Calculated properties

With r2SCAN+U+rVV10, we obtain for MnTlNaCl4 (space group P2_1/m) a ⟨V_Bader⟩(Na) of 9.8 Å^3, a ⟨V_Bader⟩(Tl) of 31.5 Å^3, a ⟨V_Bader⟩(Mn) of 13.2 Å^3 and a ⟨V_Bader⟩(Cl) of 33.3 Å^3.